First-principles data

[SevenNet-0 (machine-learned potential)] Sn2GaMgBa (I-4m2): E_form = -0.48 eV per atom
[GGA-PBEsol] Al3InSb3As (P3m1): E_form = -0.13 eV per atom
[r2SCAN+D3(BJ)] Zn4CdO5 (I4/mmm) (remark: doubtful: it includes the strain energy of another functional's geometry): E_form = -1.45 eV per atom
[GGA-PBEsol] kiddcreekite WSnCu6S8: E_form = -0.43 eV per atom
[GGA-PBEsol] Ga2MgCa (Fm-3m): E_form = -0.34 eV per atom
[DFT-LDA] AlNaAsH (P63mc) (remark: doubtful: it includes the strain energy of another functional's geometry): E_form = -0.47 eV per atom
[GGA-PBEsol] LaPtBiO6 (P312): E_form = -1.64 eV per atom
[HSE] TiGeAs (I4mm): E_form = -0.49 eV per atom